Computed values

| crystal | theory | remark | reaction energy (each species adsorbed separately) [eV] |
|---|---|---|---|
| reaction NH* + O* → OH* + N* on Si-terminated hexagonal MoSi2(10-11) | RPBE//rev-vdW-DF2 | not checked against measurements | 0.90 |